single gas-phase pair of neutral Ni and Lu atoms, lowest electronic state found, head-on collision, by centre-of-mass energy | scalar-relativistic CCSD(T) (remark: not checked against measurements; less sure, as one determinant describes the pair poorly) | minimum internuclear distance at a collision energy of 30 eV: 1.272 Å | minimum internuclear distance at a collision energy of 100 eV: 1.046 Å
single gas-phase pair of neutral Ne and Xe atoms, lowest electronic state found, head-on collision, by centre-of-mass energy | scalar-relativistic MP2 (remark: the same calculation in r2SCAN missed its lab check on noble gases' repulsion below 80 eV) | minimum internuclear distance at a collision energy of 1000 eV: 0.509 Å | minimum internuclear distance at a collision energy of 3000 eV: 0.3378 Å
an isolated pair of neutral Cs and Ir atoms, lowest electronic state found, head-on collision, by centre-of-mass energy | scalar-relativistic r2SCAN (remark: not checked against measurements) | minimum internuclear distance at a collision energy of 300 eV: 1.024 Å | minimum internuclear distance at a collision energy of 1000 eV: 0.769 Å | minimum internuclear distance at a collision energy of 3000 eV: 0.567 Å
an isolated pair of neutral Be and Al atoms, lowest electronic state found, head-on collision, by centre-of-mass energy | scalar-relativistic ωB97M-V (remark: not checked against measurements) | minimum internuclear distance at a collision energy of 1 eV: 1.841 Å | minimum internuclear distance at a collision energy of 3 eV: 1.600 Å | minimum internuclear distance at a collision energy of 10 eV: 1.268 Å | minimum internuclear distance at a collision energy of 30 eV: 0.910 Å | minimum internuclear distance at a collision energy of 100 eV: 0.615 Å | minimum internuclear distance at a collision energy of 300 eV: 0.4154 Å
single gas-phase pair of neutral Xe and La atoms, lowest electronic state found, head-on collision, by centre-of-mass energy | scalar-relativistic Hartree-Fock (remark: not checked against measurements) | minimum internuclear distance at a collision energy of 1 eV: 2.943 Å | minimum internuclear distance at a collision energy of 3 eV: 2.566 Å | minimum internuclear distance at a collision energy of 10 eV: 2.155 Å | minimum internuclear distance at a collision energy of 30 eV: 1.786 Å | minimum internuclear distance at a collision energy of 100 eV: 1.393 Å | minimum internuclear distance at a collision energy of 300 eV: 1.051 Å
single gas-phase pair of neutral Tc and Au atoms, lowest electronic state found, head-on collision, by centre-of-mass energy | scalar-relativistic PBE0 (remark: not checked against measurements) | minimum internuclear distance at a collision energy of 1000 eV: 0.735 Å | minimum internuclear distance at a collision energy of 3000 eV: 0.538 Å
single gas-phase pair of neutral Be and P atoms, lowest electronic state found, head-on collision, by centre-of-mass energy | scalar-relativistic MP2 (remark: not checked against measurements) | minimum internuclear distance at a collision energy of 1 eV: 1.524 Å | minimum internuclear distance at a collision energy of 3 eV: 1.417 Å | minimum internuclear distance at a collision energy of 10 eV: 1.197 Å | minimum internuclear distance at a collision energy of 30 eV: 0.923 Å | minimum internuclear distance at a collision energy of 100 eV: 0.627 Å | minimum internuclear distance at a collision energy of 300 eV: 0.429 Å
single gas-phase pair of neutral Ti and Lu atoms, lowest electronic state found, head-on collision, by centre-of-mass energy | scalar-relativistic CCSD(T) (remark: not checked against measurements; less sure, as one determinant describes the pair poorly) | minimum internuclear distance at a collision energy of 1 eV: 2.002 Å | minimum internuclear distance at a collision energy of 3 eV: 1.801 Å
isolated neutral Se–Se diatomic system, lowest electronic state found, head-on collision, by centre-of-mass energy | scalar-relativistic Hartree-Fock (remark: not checked against measurements) | minimum internuclear distance at a collision energy of 1 eV: 1.811 Å | minimum internuclear distance at a collision energy of 3 eV: 1.723 Å | minimum internuclear distance at a collision energy of 10 eV: 1.562 Å | minimum internuclear distance at a collision energy of 30 eV: 1.351 Å | minimum internuclear distance at a collision energy of 100 eV: 1.073 Å | minimum internuclear distance at a collision energy of 300 eV: 0.826 Å
single gas-phase pair of neutral Co and In atoms, lowest electronic state found, head-on collision, by centre-of-mass energy | scalar-relativistic MP2 (remark: not checked against measurements; less sure, as one determinant describes the pair poorly) | minimum internuclear distance at a collision energy of 30 eV: 1.359 Å
single gas-phase pair of neutral Au and Tl atoms, lowest electronic state found, head-on collision, by centre-of-mass energy | scalar-relativistic r2SCAN (remark: not checked against measurements) | minimum internuclear distance at a collision energy of 300 eV: 1.060 Å | minimum internuclear distance at a collision energy of 1000 eV: 0.803 Å | minimum internuclear distance at a collision energy of 3000 eV: 0.602 Å
an isolated pair of neutral Si and As atoms, lowest electronic state found, head-on collision, by centre-of-mass energy | scalar-relativistic ωB97M-V (remark: not checked against measurements) | minimum internuclear distance at a collision energy of 1 eV: 1.639 Å | minimum internuclear distance at a collision energy of 3 eV: 1.572 Å | minimum internuclear distance at a collision energy of 10 eV: 1.426 Å | minimum internuclear distance at a collision energy of 30 eV: 1.215 Å | minimum internuclear distance at a collision energy of 100 eV: 0.931 Å | minimum internuclear distance at a collision energy of 300 eV: 0.702 Å
an isolated pair of neutral He and Pb atoms, lowest electronic state found, head-on collision, by centre-of-mass energy | scalar-relativistic ωB97M-V (remark: not checked against measurements; lacks spin-orbit coupling, which matters here) | minimum internuclear distance at a collision energy of 1 eV: 1.828 Å | minimum internuclear distance at a collision energy of 3 eV: 1.552 Å | minimum internuclear distance at a collision energy of 10 eV: 1.249 Å | minimum internuclear distance at a collision energy of 30 eV: 0.984 Å | minimum internuclear distance at a collision energy of 100 eV: 0.710 Å
single gas-phase pair of neutral As and Te atoms, lowest electronic state found, head-on collision, by centre-of-mass energy | scalar-relativistic LDA (remark: not checked against measurements) | minimum internuclear distance at a collision energy of 1000 eV: 0.663 Å | minimum internuclear distance at a collision energy of 3000 eV: 0.4694 Å
single gas-phase pair of neutral Mg and V atoms, lowest electronic state found, head-on collision, by centre-of-mass energy | scalar-relativistic PBE0 (remark: not checked against measurements) | minimum internuclear distance at a collision energy of 1000 eV: 0.4206 Å | minimum internuclear distance at a collision energy of 3000 eV: 0.268 Å
single gas-phase pair of neutral Fe and In atoms, lowest electronic state found, head-on collision, by centre-of-mass energy | scalar-relativistic ωB97M-V (remark: not checked against measurements) | minimum internuclear distance at a collision energy of 1 eV: 2.032 Å | minimum internuclear distance at a collision energy of 3 eV: 1.883 Å | minimum internuclear distance at a collision energy of 10 eV: 1.643 Å | minimum internuclear distance at a collision energy of 30 eV: 1.387 Å | minimum internuclear distance at a collision energy of 100 eV: 1.100 Å | minimum internuclear distance at a collision energy of 300 eV: 0.843 Å
single gas-phase pair of neutral N and Ta atoms, lowest electronic state found, head-on collision, by centre-of-mass energy | scalar-relativistic CCSD(T) (remark: not checked against measurements; lacks spin-orbit coupling, which matters here) | minimum internuclear distance at a collision energy of 1 eV: 1.309 Å | minimum internuclear distance at a collision energy of 3 eV: 1.275 Å | minimum internuclear distance at a collision energy of 10 eV: 1.188 Å | minimum internuclear distance at a collision energy of 30 eV: 1.047 Å | minimum internuclear distance at a collision energy of 100 eV: 0.849 Å
single gas-phase pair of neutral Ge and In atoms, lowest electronic state found, head-on collision, by centre-of-mass energy | scalar-relativistic r2SCAN (remark: not checked against measurements; the basis may hold a barely bound electron too tightly) | minimum internuclear distance at a collision energy of 3000 eV: 0.4607 Å
single gas-phase pair of neutral S and Y atoms, lowest electronic state found, head-on collision, by centre-of-mass energy | scalar-relativistic MP2 (remark: not checked against measurements) | minimum internuclear distance at a collision energy of 1000 eV: 0.531 Å | minimum internuclear distance at a collision energy of 3000 eV: 0.3573 Å
single gas-phase pair of neutral N and Lu atoms, lowest electronic state found, head-on collision, by centre-of-mass energy | scalar-relativistic CCSD(T) (remark: not checked against measurements; less sure, as one determinant describes the pair poorly) | minimum internuclear distance at a collision energy of 1 eV: 1.429 Å | minimum internuclear distance at a collision energy of 3 eV: 1.367 Å | minimum internuclear distance at a collision energy of 10 eV: 1.231 Å | minimum internuclear distance at a collision energy of 30 eV: 1.054 Å
an isolated pair of neutral Si and Te atoms, lowest electronic state found, head-on collision, by centre-of-mass energy | scalar-relativistic Hartree-Fock (remark: not checked against measurements) | minimum internuclear distance at a collision energy of 1000 eV: 0.559 Å | minimum internuclear distance at a collision energy of 3000 eV: 0.3757 Å
single gas-phase pair of neutral Ir and Au atoms, lowest electronic state found, head-on collision, by centre-of-mass energy | scalar-relativistic PBE0 (remark: not checked against measurements) | minimum internuclear distance at a collision energy of 300 eV: 1.021 Å | minimum internuclear distance at a collision energy of 1000 eV: 0.783 Å | minimum internuclear distance at a collision energy of 3000 eV: 0.591 Å
single gas-phase pair of neutral Cs and Hg atoms, lowest electronic state found, head-on collision, by centre-of-mass energy | scalar-relativistic r2SCAN (remark: not checked against measurements) | minimum internuclear distance at a collision energy of 1 eV: 2.768 Å | minimum internuclear distance at a collision energy of 3 eV: 2.361 Å | minimum internuclear distance at a collision energy of 10 eV: 1.962 Å | minimum internuclear distance at a collision energy of 30 eV: 1.634 Å | minimum internuclear distance at a collision energy of 100 eV: 1.310 Å | minimum internuclear distance at a collision energy of 300 eV: 1.048 Å
single gas-phase pair of neutral O and F atoms, lowest electronic state found, head-on collision, by centre-of-mass energy | scalar-relativistic r2SCAN (remark: not checked against measurements; the basis may hold a barely bound electron too tightly) | minimum internuclear distance at a collision energy of 30 eV: 0.765 Å